[r2SCAN] BaRu₂O₆ in P-31m: orientation-averaged linear CTE (100 K) = 1.6 ppm/K, orientation-averaged linear CTE (200 K) = 3.1 ppm/K, orientation-averaged linear CTE (300 K) = 4.1 ppm/K, orientation-averaged linear CTE (400 K) = 4.7 ppm/K, orientation-averaged linear CTE (500 K) = 5.0 ppm/K, orientation-averaged linear CTE (700 K) = 5.4 ppm/K
[r²SCAN+SOC] S₄I₂O₁₅ in P1, hole carriers (remark: The holes are so heavy that they may hop rather than move in bands, which the calculation assumes): maximum S²σ/τ at 300 K = 3.7 ×10¹⁰ W/(m K² s), maximum S²σ/τ at 600 K = 3.7 ×10¹⁰ W/(m K² s), maximum S²σ/τ at 900 K = 3.3 ×10¹⁰ W/(m K² s)